Calculated properties

Crystal & Symmetry & System & Theory & Remark & Computed bandgap energy [eV] \\
\hline
NaLiBi2O6 & R3 & on the lattice of NaLiNb2O6 & HSE06@PBE & - & 3.01 \\
WMoS$_{2}$Se$_{2}$ & - & nanosheet, +1.5% biaxial strain in its plane & DFT (PBE) & - & 1.32 \\
InGaPSb & Cm & - & r2SCAN+rVV10 & - & 0.00 \\
GaB$_{5}$N$_{4}$P$_{2}$ & Amm2, #38 & at 2 GPa & r2SCAN+rVV10 & - & 0.15 \\
Hg$_{3}$In$_{2}$S$_{6}$ & P3m1, #156 & +3% uniaxial strain along [11-20] & HSEsol & doubtful: the step to a band edge, which was taken from another method's bands, may not hold here & 0.00 \\
KLaSn$_{2}$O$_{6}$ & Pmm2, #25 & - & hybrid DFT (HSE06) & - & 2.69 \\
YGaN$_{2}$ & P3m1, #156 & +2.4% biaxial strain in the (0001) plane, other dimensions held & hybrid DFT (HSE06) & - & 1.77 \\
Pt5S7Se3 & P3m1 & - & HSE06@PBE & doubtful: the k-points may have missed a band edge, or a crossing of bands & 0.35 \\
ZrSnSSe3 & P3m1 & +2% biaxial strain in the (0001) plane, other dimensions held & HSE06@PBE & - & 1.26 \\
Ni$_{7}$Si$_{4}$ & P-6m2, #187 & +3% biaxial strain in the (0001) plane & SCAN & - & 0.00 \\
InBN$_{2}$ & P3m1, #156 & - & DFT (LDA) & - & 0.80 \\
ZrTi$_{3}$O$_{8}$ & C222, #21 & +1% uniaxial strain along [010] & r2SCANh & - & 3.50 \\